Crystal; Space group; Theory; Site magnetic moment (max.) [μB]; μ_0M [T]; FM stabilisation energy against the most favourable competing order [meV per magnetic atom]
Mg12HfV4O18; P2/m; r2SCAN+U; 2.07; 0.00; -261